Simulation summary

reaction Ti(N(CH3)2)4* → Ti(N(CH3)2)3* + N(CH3)2* on Si-terminated C54-TiSi2(111) precovered with 7.7 CH3 per nm², simulation cell of 1.82 nm² in the surface plane by harmonic transition-state theory on r²SCAN+rVV10//rev-vdW-DF2 (remark: the same calculation in rev-vdW-DF2 missed its lab check on clean surfaces' barriers; the barrier may be too high, as the path starts above the reactants' lowest state; the surface itself rearranges; the layer rearranges into a higher form than its reference, and a lower one may exist; may be too fast, as any rise to the separated fragments isn't counted) => log10 of the reaction probability per collision from the gas (300 °C, if the layer doesn't block it) -24.6
decomposition of SiHCl3* to SiCl3* + H* on Ni/Si-terminated NiSi(111) preloaded with 1.9 (EtCp)/nm², simulation cell of 1.54 nm² in the surface plane by harmonic transition-state theory on RPBE//rev-vdW-DF2 (remark: any barrier to entering the layer is left out; the saddle is mainly another motion than the bond's breaking; may be too fast, as any rise to the separated fragments isn't counted) => log10 of the reaction probability per collision from the gas (300 °C, if the layer doesn't block it) -10.0
reaction Ir(cod)(Cp)* → Ir(cyclo[CCH2CH2CHCHCH2CH2CH])(Cp)* + H* on Ir(111) precovered with 1.2 (Cp) per nm², 1.61 nm² cell, cod: 1,5-cyclooctadiene by harmonic transition-state theory on RPBE//rev-vdW-DF2 (remark: any barrier to entering the layer is left out; may be too fast, as any rise to the separated fragments isn't counted) => log10 of the reaction probability per collision from the gas (300 °C, if the layer doesn't block it) -17.9
Al(CH3)2Cl(ads) → Al(CH3)Cl(ads) + CH3(ads) on IrAl(110) (Al/Ir termination, Al precoverage 3.9 nm⁻²), simulation cell of 1.02 nm² in the surface plane by harmonic transition-state theory on r²SCAN+rVV10//rev-vdW-DF2 (remark: the same calculation in rev-vdW-DF2 missed its lab check on clean surfaces' barriers; the saddle is mainly another motion than the bond's breaking; may be too fast, as any rise to the separated fragments isn't counted; further bonds break past the saddle) => log10 of the reaction probability per collision from the gas (300 °C) 0.0
O transfer to the surface (MoO2Cl2* → MoOCl2* + O*) on the Si-terminated (112) slab of tetragonal MoSi2 with a preadsorbed H layer of 7.3 atoms nm⁻², simulation cell of 1.24 nm² in the surface plane by harmonic transition-state theory on rev-vdW-DF2 (remark: this method missed its lab check on clean surfaces' barriers; the surface itself rearranges; the layer rearranges into a higher form than its reference, and a lower one may exist; may be too fast, as any rise to the separated fragments isn't counted) => log10 of the reaction probability per collision from the gas (300 °C, if the layer doesn't block it) 0.0
elementary step AlH(CH3)2* → Al(CH3)2* + H* on the Al termination of Al3Ti(110) at 8.6 nm⁻² Br precoverage, simulation cell of 1.4 nm² in the surface plane by harmonic transition-state theory on RPBE//rev-vdW-DF2 (remark: the layer has a lower arrangement that the search missed; the surface itself rearranges; counts from the reactant's rearranged layer; may include a further rebuilding of the surface; a lower path, on which other bonds change too, may exist; any barrier to entering the layer is left out) => log10 of the reaction probability per collision from the gas (300 °C, if the layer doesn't block it) -9.1
reaction SiH3CH3* → SiH2CH3* + H* on Si-terminated MnP-type RhSi(011) (axes b < a < c) precovered with 10.1 F per nm², simulation cell of 1.58 nm² in the surface plane by harmonic transition-state theory on optB88-vdW//rev-vdW-DF2 (remark: the same calculation in rev-vdW-DF2 missed its lab check on clean surfaces' barriers; the layer has a lower arrangement that the search missed; the surface itself rearranges; counts from the reactant's rearranged layer; may include a further rebuilding of the surface; the barrier may be too low, as DFT didn't follow the whole path; any barrier to entering the layer is left out) => log10 of the reaction probability per collision from the gas (300 °C, if the layer doesn't block it) 0.0
elementary step RuCl2(CO)3* → RuCl(CO)3* + Cl* on Si-covered Ru(0001) with 11.8 preadsorbed Si atoms per nm², simulation cell of 1.02 nm² in the surface plane by harmonic transition-state theory on r²SCAN+rVV10//rev-vdW-DF2 (remark: the same calculation in rev-vdW-DF2 missed its lab check on clean surfaces' barriers; the layer has a lower arrangement that the search missed; an earlier saddle may be higher; may be too fast, as any rise to the separated fragments isn't counted) => log10 of the reaction probability per collision from the gas (300 °C) 0.0